Calculated properties

crystal  symmetry  case  method  remark  result
Hg2CdMgSe4  I-42m, tetragonal  Cu replacing Cd, sublattice concentration 1/4  HSE06  doubtful: it includes the strain energy of another functional's geometry  substitution energy 2.0 eV
CoFe5  P-3m1, trigonal  Zn replacing Fe (site 2 of 5), 2.5% Zn doping  r2SCAN  -  a 2.522 Å; c lattice constant 26.04 Å; mean distance between the dopant and its 12 nearest neighbours 2.559 Å; volumetric strain based on volume per atom 21.07 %
Sn2Ta  P6_222, hexagonal  (11-20) facet, thickness t = 3.6 Å  PBEsol  -  N(E) within ~0.2 eV of EF 0.916 states/eV per atom
Pb5Mg3S8  Amm2, orthorhombic  neutral Pb vacancy (site 2 of 4), 32-atom host supercell, chemical potentials taken from the elemental phases  r²SCAN+rVV10  doubtful  E_form 2.2 eV
ZnTi8  I4/mmm, tetragonal  (001) facet, thickness t = 7.8 Å  r2SCAN  -  calculated band gap 0.0 eV
AuCu2RuLa4  Pmm2, orthorhombic  -  PBEsol  -  N(E) within ~0.4 eV of EF 0.823 states/eV per atom; VRH shear modulus G 17.09 GPa; aggregate Young's modulus Y (VRH) 47.06 GPa; highest Γ-point phonon frequency of the simulation cell 149.0 1/cm; ΔE_mix vs. Pmm2 La4RuCu3 and Pmm2 La4RuAu3 8.987 meV per atom; Poisson's ratio (Voigt–Reuss–Hill average) 0.377
InZn2Ca2  P4/mbm, tetragonal  Pb replacing In, sublattice concentration 1/6  LDA  -  N(E) within ~0.4 eV of EF 0.598 states/eV per atom
MoPt3Cu2  P4/mmm  (101) surface, 10.7 Å film  PBEsol  -  N(E) within ~0.2 eV of EF 0.727 states/eV per atom
AlCdSbTe  R3m, rhombohedral  P replacing Te, sublattice concentration 1/7  MS0  -  calculated largest energy gap near the Fermi level 1.496 eV; calculated energy of the lowest unoccupied state relative to the highest occupied state 0.000 eV
gamma2-Al8Mn5  -  -  PBEsol+DMFT  -  maximum dynamically screened moment of a d shell in the paramagnetic state 2.320 μB; maximum instantaneous local moment of a d shell 2.855 μB
CdBa2Sb2  Cmc2_1, orthorhombic  (100) facet, thickness t = 9.7 Å  r²SCAN+SOC  doubtful: it includes the strain energy of another functional's geometry  surface energy per unit area 0.7 J/m^2
Y3IrAl3SnGe  P3  neutral Ge-on-Al antisite, 27-atom cell  HSE06  -  N(E) within ~0.4 eV of EF 0.265 states/eV per atom